Simulation summary

| crystal | case | method | remark | result |
|---|---|---|---|---|
| Gd/Ta co-substituted anatase TiO2 with 1 Gd and 1 Ta on the Ti sublattice per 16 f.u. | most stable arrangement identified, P1 cell fully relaxed at 0 GPa | r2SCAN+rVV10 | not checked against measurements | avg. bond distance for Ti 1.945 angstrom; effective coordination number of Ti 5.8; avg. bond distance for Gd 2.189 angstrom; effective coordination number of Gd 5.8; avg. bond distance for Ta 1.976 angstrom; effective coordination number of Ta 5.9 |
| rutile TiO2 with 4 Sb for Ti and 1 Ti vacancy in 12 formula units | lowest arrangement found, stress-free, space group Pmm2 | r2SCAN+rVV10 | not checked against measurements; the rutile cell can't hold a distortion that may lower it | avg. bond distance for Ti 1.946 angstrom; smallest nearest-neighbor distance around Ti 1.805 angstrom; effective coordination number of Ti 5.6; greatest distance of any Ti atom from its ideal site 0.18 angstrom; avg. bond distance for Sb 1.975 angstrom; smallest nearest-neighbor distance around Sb 1.896 angstrom |